First-principles data

Triisobutylaluminium adsorbed on a full inhibitor layer of aniline (bound by aniline → C6H6N* + ½ H2; 2.7 per nm²), less one molecule per cell, on clean tungsten (110) surface (1.48 nm² surface unit cell) was studied in optB88-vdW//r2SCAN+rVV10 (remark: not checked against measurements), where its molecular adsorption energy (negative if bound) equals -1.82 eV.
Within r2SCAN+rVV10, tetrakis(dimethylamido)hafnium adsorbed on a full inhibitor layer of 1-hexyne (bound by BuCCH + OH* → C6H9* + H2O; 5.0 per nm²) on amorphous HfO2 with 6.7 OH per nm² (1.19 nm² cell) (remark: not checked against measurements; one patch of a glass that a learned potential made) is found to have a molecular adsorption energy (negative if bound) of -0.79 eV.
Tricarbonyl(1,3-cyclohexadiene)ruthenium adsorbed on a full inhibitor layer of acetylacetone (enol) (bound by Hacac → C5H7O2* + ½ H2; 2.7 per nm²) on bare Cu(111) (1.48 nm² cell) was studied in r2SCAN+rVV10 (remark: not checked against measurements; the inhibitors move aside, over an unknown barrier), where its molecular adsorption energy (negative if bound) equals -0.35 eV.
Within r2SCAN+rVV10, tetrakis(ethylmethylamido)hafnium adsorbed on TiN(111) fully covered by NH groups sitting where the next N atoms would be (1.47 nm² surface unit cell) (remark: not checked against measurements) is found to have a molecular adsorption energy (negative if bound) of -1.02 eV.
Within ωB97M-V//r2SCAN+rVV10, bis(1-dimethylamino-2-propoxo)copper adsorbed on a full inhibitor layer of (dimethylamino)trimethylsilane (bound by SiMe3(NMe2) + H* → SiC3H9* + C2H7N; 0.7 per nm²) on methylated a-SiO2 representing SiOCH, with surface densities of 2.8 nm⁻² for Si-CH3 and 1.4 nm⁻² for OH (1.45 nm² surface unit cell) (remark: not checked against measurements; one patch of a glass that a learned potential made; the slab may have a lower form) is found to have a molecular adsorption energy (negative if bound) of -1.00 eV.